Computed values

crystal  space group  method  result
Cu2MgIn2S5  No. 8  hybrid DFT (HSE06)  calculated smallest valence-to-conduction band separation at the same k-point 1.30 eV; theoretical density 4.12 g/cm3; energy relative to competing phases 19 meV atom⁻¹
BaV4O9  No. 13  r²SCAN+U  calculated smallest valence-to-conduction band separation at the same k-point 1.14 eV